Simulation summary

crystal  space group  case  functional  remark  result
tungsten molybdenum silicide W2MoSi6  C222, #21  tantalum-for-molybdenum substitution, site fraction 1/4  LDA  -  calculated gap between filled and empty levels 0.000 eV
CsAsF6  R-3  (11-20) surface, 7.4 Å film  PBEsol  -  surface energy 0.11 J/m2
Zn2NCl  R3m, #160  atomically thin sheet, layer number N = 1  PBEsol+D3(BJ)  doubtful  electron affinity 3.67 eV
CaAg intermetallic  Cmcm, #63  (010) facet, d_slab = 17.1 Å  PET-MAD-S 1.6 (machine-learned potential)  -  surface energy 0.55 J/m2
magnesium zinc bromide MgZnBr4  P2/m, #10  atomically thin sheet, layer number N = 1  PBE+D4  doubtful: it includes the strain energy of another functional's geometry  formation energy -1.36 eV/atom
Co6Ni2Si3Ge  Pm, #6  -  LDA  -  net magnetic moment 0.22 μB/atom
tantalum tungsten telluride TaWTe4  P-6m2, #187  neutral tantalum-on-tungsten antisite, 24-site supercell, all Δμ = 0 relative to the elemental phases  PET-OMat-S (machine-learned potential)  doubtful: it includes the strain energy of another functional's geometry  formation energy -0.92 eV
hafnium titanium nitride HfTi3N4  C2/m, #12  (010) facet, d_slab = 4.6 Å  PET-OMAD-S (machine-learned potential)  -  surface energy 3.08 J/m2
CoFe intermetallic  Cmmm, #65  (100) facet, d_slab = 9.9 Å  PBE  -  surface energy 2.55 J/m2
barium zirconium oxide Ba2Zr7O16  R-3, #148  tantalum-for-zirconium substitution (6-fold site), site fraction 1/7  SevenNet-l3i5 (machine-learned potential)  -  substitution energy 1.69 eV
HfSiO4  F-43m  (110) surface, 11.7 Å film  PBE  -  electron affinity 4.75 eV
CaHCl  P6_3/mmc, #194  tellurium-for-chlorine substitution, site fraction 1/8  LDA  -  net spin moment of the cell 0.918 μB; largest spin moment on one atom 0.229 μB